{"formula": "interstitial H atom near the interface of a Si3N4 layer on Si(001)", "case": "on the a-Si3N4 side, 1.5 Å from interface 2, bonds: 1 N at charge +1, 1 Si at charge -1", "xc": "HSE06", "remark": "one site in one model; the H stays a proton, with its electrons on the stack's own atoms; this method missed its lab check", "A_iso(29Si) of the atom with the highest spin population, q = 0 [MHz]": -1067.2}